Simulation summary

According to r2SCAN on r2SCAN+rVV10 geometries, a surface Ru atom (bonded to H and 9 Ru, and to Si of the adsorbate; 0.1 Å above the adsorbate-free surface's top heavy atom) beside reacted SiH(NMe2)3 (split into C6H18N3Si (on Ru) and H (on Ru)) on bare Ru(0001) (coverage 0.99 per nm²) (remark: other products may be lower) has a Ru Bader charge (ground state) of -0.26 e and a Bader charge of Ru with the core hole (hole charge included) of -0.54 e.